Calculations on adsorbed CH₃CH₂CH₂CH on Al-terminated Ni₂Al₃(10-11) with rev-vdW-DF2 yield a shortest C–Al bond length between adsorbate and surface of 2.03 Å and a maximum C–C bond distance in the adsorbate of 1.53 Å. Calculations on CH₃ adsorbed on the Al-terminated RuAl(100) surface pre-covered by 13.0 F nm⁻² (1.07 nm² cell) with rev-vdW-DF2 (remark: the surface itself rearranges; the layer rearranges into a higher form than its reference, and a lower one may exist) yield a shortest C–Al bond length between adsorbate and surface of 1.99 Å and a C-H bond length of the adsorbed species of 1.10 Å.